[rev-vdW-DF2] monoclinic Pd4AuSn [C2/m, No. 12], (100)-oriented surface, 8.4 Å film: vacuum work function = 4.8 eV
[DFT-PBEsol] AuIn2Sn2Sb [R-3m], (11-20) surface, 5.4 Å film: vacuum work function = 4.0 eV
[DFT-HSE06] L21 MnPd2In, (110)-oriented surface, 4.5 Å film: vacuum work function = 4.3 eV
[DFT-HSE06] tetragonal BaMgAu [P4/nmm, No. 129], (101)-oriented surface, 4.0 Å film: vacuum work function = 3.1 eV
[WC] rhombohedral SrAu6Ge [R-3m, No. 166], (10-10)-oriented surface, 9.9 Å film: vacuum work function = 4.1 eV
[HSEsol] tetragonal Fe5Si [P4/mmm, No. 123], (101)-oriented surface, 10.6 Å film: vacuum work function = 3.8 eV
[DFT-r2SCAN] rhombohedral Ni2CuAl4 [R3m, No. 160], (11-20)-oriented surface, 4.1 Å film: vacuum work function = 4.4 eV
[vdW-DF-cx] tetragonal NbCoSi [P4/nmm, No. 129], (001)-oriented surface, 18.5 Å film: vacuum work function = 3.5 eV
[DFT-r2SCAN] Co6PdNi [P3m1], (11-20) surface, 6.3 Å film: vacuum work function = 4.5 eV
[DFT-HSE06] tetragonal MoRh [P4/mmm, No. 123], (110)-oriented surface, 9.6 Å film: vacuum work function = 4.4 eV
[DFT-HSE06] Rh3Cu [R-3m], (10-10) surface, 7.7 Å film: vacuum work function = 4.7 eV
[DFT-PBEsol] tetragonal Mg3Sc4Al [P4/mmm, No. 123], (110)-oriented surface, 12.3 Å film: vacuum work function = 3.9 eV